{"formula": "MoNi3", "sg": "Pmmn", "case": "+2.25% shear strain between [010] and [001]", "xc": "RPBE", "average DOS within approximately ±0.2 eV of the Fermi level [states/eV per atom]": 0.863, "strain energy [meV per atom]": 1.792, "τ [GPa]": 2.019}
{"formula": "HfVS4", "sg": "P-3m1", "case": "-2% biaxial strain in the (0001) plane", "xc": "PBE+D3(BJ)", "strain component in the direction normal to (0001) [%]": 0.920}
{"formula": "normal spinel magnesium orthostannate", "sg": "#227", "case": "external pressure of 2.5 GPa", "xc": "HSE03", "computed Eg (direct) [eV]": 3.519}
{"formula": "CaGaPt", "sg": "#62", "case": "uniaxial ε_[100] = +2%, ε⊥ = 0", "xc": "DFT (PBEsol)", "average DOS within approximately ±0.4 eV of the Fermi level [states/eV per atom]": 0.542, "strain energy [meV per atom]": 2.960, "σ_uniaxial (tensile > 0) [GPa]": 2.236}
{"formula": "Al6PAs5", "sg": "P3m1", "xc": "DFT (PBEsol)", "conduction-band effective mass [mₑ]": 0.32}
{"formula": "NaLaAlTaO6", "sg": "F-43m", "xc": "DFT (PBEsol)", "remark": "doubtful", "conduction-band effective mass [mₑ]": 1.03}
{"formula": "PbSiCl6", "sg": "P312", "case": "+1.5% shear strain between [11-20] and [0001]", "xc": "PBEsol+D3", "remark": "doubtful", "mh* (harmonic average over directions) [mₑ]": 2.190}
{"formula": "MoS₄W", "case": "nanosheet", "xc": "HSE06 hybrid DFT", "valence band maximum below the vacuum level [eV]": 6.2}
{"formula": "CrPtSe₄", "sg": "#164", "xc": "rev-vdW-DF2", "average DOS within approximately ±0.2 eV of the Fermi level [states/eV per atom]": 0.375, "near-EF spin polarization [%]": 57.34, "largest atomic spin magnetic moment [μ_B]": 2.711}
{"formula": "AlInS₃", "sg": "#8", "case": "uniaxial strain ∥ [010]: -1%", "xc": "GW (G₀W₀@PBE)", "computed energy band gap [eV]": 1.9}
{"formula": "Ir₂Ti₃W₃", "sg": "#25", "case": "ε_biax = +1.2% in the (001) plane", "xc": "MACE-MPA-0 (machine-learned potential)", "mean atomic volume [Å^3/atom]": 16}
{"formula": "CaF₂HfO₂", "sg": "#160", "case": "uniaxial strain ∥ [112̄0]: -0.8%", "xc": "PET-OMAD-S (machine-learned potential)", "mean atomic volume [Å^3/atom]": 12}
{"formula": "F₃Li₂Na", "sg": "#10", "case": "ε_biax = -1% in the (010) plane", "xc": "DFT (PBEsol)", "mean atomic volume [Å^3/atom]": 9}
{"formula": "Mo₃SeTe₇W", "sg": "#156", "case": "uniaxial strain ∥ [112̄0]: -1.5%", "xc": "rev-vdW-DF2", "mean ε_trans [%]": 0.291}
{"formula": "HfVSe4", "sg": "P-3m1", "case": "+2% biaxial strain in the (0001) plane, other dimensions held", "xc": "PBE+D3(BJ)", "total magnetic moment per atom [Bohr magnetons per atom]": 0.2}
{"formula": "Ba₂LaNbO₆", "sg": "#123", "xc": "DFT (PBE)", "remark": "doubtful: it includes the strain energy of another functional's geometry", "formation energy from the elements [eV per atom]": -2.8}
{"formula": "IrMoNi₂Si₄", "sg": "#6", "xc": "PET-OMat-S (machine-learned potential)", "remark": "without LO-TO splitting", "maximum zone-center phonon frequency (no LO-TO splitting) [cm⁻¹]": 424}
{"formula": "NbSi₄W", "sg": "#38", "xc": "DFT-LDA", "average DOS within approximately ±0.2 eV of the Fermi level [states/eV per atom]": 0.568}
{"formula": "PbHfO2S", "sg": "P4/mmm", "xc": "MACE-MPA-0 (machine-learned potential)", "formation energy from the elements [eV per atom]": -2.1}
{"formula": "ferroelectric sodium nitrite", "case": "uniaxial strain ∥ [010]: +1.6%", "xc": "GW (G₀W₀@PBE)", "computed Eg (direct) [eV]": 6.786, "measured": "unstrained NaNO2 (Imm2): optical gap = 3.14 eV (293 K)"}
{"formula": "C₂SiTa", "sg": "#6", "xc": "DFT (PBEsol)", "remark": "doubtful: it includes the strain energy of another functional's geometry", "formation energy from the elements [eV per atom]": 0.1}
{"formula": "GeO₈SiSnTi", "sg": "#44", "xc": "DFT (PBEsol)", "mean atomic volume [Å^3/atom]": 10}
{"formula": "O₈Si₂WZr", "sg": "#6", "case": "fixed WGeSi₂O₈ cell", "xc": "DFT (PBE)", "average distance from each atom to its closest neighbor [Å]": 1.820, "mean bond length between the Zr site and its 6 nearest neighbours [Å]": 2.065}
{"formula": "gallium monoarsenide (GaAs)", "case": "+3% equibiaxial strain in (001), other strain components zero", "xc": "GFN1-xTB (tight binding)", "lowest zone-center optical phonon frequency (negative if imaginary) [cm⁻¹]": 189.8}